crystal	functional	remark	thermochemical reaction threshold ΔE(0 K) [eV]
the gas-phase ion-pair formation e⁻ + SiBrI2 → SiI2⁺ + Br⁻ + e⁻	ωB97M-V//ωB97X-D3(BJ)	not checked against measurements	7.65
electron-impact ion-pair formation from gas-phase SnH2Cl giving rearranged SnHCl⁺ and H⁻	PBE0-D3(BJ)//ωB97X-D3(BJ)	not checked against measurements	9.49